Simulation summary

r²SCAN+rVV10 predicts that bilayer HfSe2 has a normal stiffness K_n of 57.9 GPa/nm, a tangential stiffness of 17.0 GPa/nm and a van der Waals gap (nucleus to nucleus) of 3.11 angstrom. r²SCAN+rVV10 gives the Nb2PdS6 bilayer a normal stiffness K_n of 65.4 GPa/nm, a tangential stiffness of 25.8 GPa/nm and a van der Waals gap (nucleus to nucleus) of 2.25 angstrom.